{"formula": "K3Cr2P3S12", "sg": "P21/c", "xc": "revTPSS", "remark": "it relaxed far from the starting structure", "heat of formation [eV per atom]": -0.8}
{"formula": "La10OSe14", "sg": "I4_1/acd, tetragonal", "xc": "DFT (LDA)", "heat of formation [eV per atom]": -2.2}